Computed values

1. amorphous In-Ga-Zn oxide (In:Ga:Zn = 3:2:1), O atom (bonded to 2 Ga and 1 Zn; 3.09 Å from the defect) at an O vacancy (charge +2; the missing O was bonded to 1 In and 2 Ga; nearest metals In at 1.9 Å, Ga at 2.2 Å, Ga at 2.7 Å, Ga at 3.4 Å and Ga at 3.5 Å): HSE06 on r²SCAN geometries (remark: such values missed their lab check; a learned potential made the glass; includes a lasting rearrangement of the glass) ¹⁷O quadrupolar coupling constant C_Q 5.30 MHz
2. H-adsorbed GaN(10-10) (θ = 4.1 H/nm², initially adsorbate-free surface), 0.99 nm² cell: r²SCAN+rVV10 mean net atomic charge (Bader) of added H with 1 N neighbors 0.37 e, d_H-N (avg.), added H bound to 1 N 1.021 Å
3. TS3, acid (H3O⁺) hydrolysis of the Si-O bond of Si(OH)2F-OSi(OH)3 (SiO2 cluster), aq., 6 further explicit waters, etchant at 1 mol/L, associative path; at this point: Si-O breaks: ωB97M-V/SMD//B3LYP-D4 Si-O Wiberg bond order (bond to the leaving group) 0.10, intrinsic atomic orbital partial charge on the central silicon atom 1.99 e, leaving O atom charge (IAO) -0.90 e
4. gaseous GaMe2(OH2), name: aquadimethylgallium: G0W0@ωB97X-D3(BJ)//ωB97X-D3(BJ) (remark: not checked against measurements) BE of occupied level 7 (levels counted from the highest, degeneracies grouped) 13.6 eV, BE of occupied level 8 (levels counted from the highest, degeneracies grouped) 14.1 eV, BE of occupied level 9 (levels counted from the highest, degeneracies grouped) 16.0 eV, BE of occupied level 10 (levels counted from the highest, degeneracies grouped) 19.9 eV, BE of occupied level 11 (levels counted from the highest, degeneracies grouped) 21.4 eV, BE of occupied level 12 (levels counted from the highest, degeneracies grouped) 21.7 eV
5. V_Si near the HfO2/Si(001) interface, 4.6 Å into the Si from interface 2, the lower (001) face of Si against HfO2, at a site bonded to 4 Si: HSE (remark: one site in one model; the defect moves or rebonds away from this site) total spin moment in charge state -2 0.00 μ_B, minimum silicon–silicon separation across the vacancy in the -2 charge state 2.42 Å
6. In-Ga-Zn oxide (amorphous, 1:1:2 metal atomic ratio), O atom (neighbours Zn at 1.88 Å (which has 3 O), Zn at 1.93 Å (5 O), Zn at 1.94 Å (4 O); 3.32 Å from the defect) at an O vacancy (charge 0; the missing O was bonded to 2 In and 2 Zn; nearest metals Zn at 1.7 Å, In at 2.0 Å, In at 2.1 Å, Zn at 2.4 Å and In at 3.2 Å), 1 eV broadening, energy scale calibrated to ZnO's measured peak: LAK with a full core hole on r²SCAN geometries (remark: such values missed their lab check; a learned potential made the glass) oxygen K-edge photoabsorption onset (defined by σ reaching 0.25 Mb) 531.60 eV, centroid energy of the O K-edge absorption spectrum between 528 and 548 eV 538.50 eV, energy position of peak 1 of 3 in the O K-edge X-ray absorption near-edge structure 534.8 eV, O K-edge absorption peak energy (2nd of 3 peaks) 537.5 eV, photon energy at the 3rd of 3 O K-edge absorption maxima 542.7 eV
7. Ga7AlAs8 in F-43m, Hf incorporated on the Ga sublattice, an ordered alloy, on the 24g site with 4 As neighbours at a mean 2.46 Å: HSE (remark: this method missed its lab check on levels) ZPL (h⁺ capture at q = 0) 1.32 eV, E_rel (h⁺ capture at q = 0) 0.07 eV, emission maximum assuming radiative hole capture by a center of charge 0 1.25 eV, 300 K emission peak width (FWHM) for capture of a VBM hole by the 0 charge state 0.14 eV
8. Mg_Al point defect close to the interface of amorphous Al2O3 on amorphous InGaZnO4, 0.5 Å into the amorphous Al2O3 from interface 2, at a site bonded to 4 O: HSE (remark: one site in one model) total spin moment in charge state 0 1 μ_B, closest-neighbor bond length of the Mg atom, to O, charge state 0 1.865 Å, IAO charge of the Mg atom, charge state 0 1.69 e, Hirshfeld spin moment of the O atom carrying the most spin, charge state 0 0.50 μ_B